Calculated properties

- stannite HgCu2GeS4, +1.12% [001]/[110] shear strain: DFT-r2SCAN lowest ω_opt(Γ) (< 0 if imaginary) 44.48 cm^-1
- Ta5VC6 (P-3m1): DFT-PBEsol stiffness matrix element C33 580.8 GPa, stiffness matrix element C44 268.2 GPa, Poisson's ratio (Voigt–Reuss–Hill average) 0.224, longitudinal sound velocity v_l (polycrystalline) 6.917 km s⁻¹, transverse sound velocity v_t of the polycrystalline aggregate 4.127 km s⁻¹, Debye temperature from elastic constants 619.0 K
- Mg4HgSTe4 (No. 160): DFT-PBEsol formation energy from the elements -0.76 eV per atom
- TiGeN2O (No. 9): DFT (LDA) theoretical direct band gap 2.652 eV
- CuGeSbTe (No. 160): SevenNet-0 (machine-learned potential) volume 28.2 Å³/atom
- Hg3MgSe4 (No. 215): DFT-PBEsol incompressibility 50 GPa
- antiperovskite MgCo3C: DFT (LDA) net magnetization 0.17 μ_B/atom
- HgLuOS (No. 67): DFT-PBEsol formation energy from the elements -1.74 eV per atom